Simulation summary

Calculations on WMoN2 (#25) (+1% biaxial strain in the (010) plane) with SevenNet-0 (machine-learned potential) yield a volume per atom of 10.6 Å³/atom.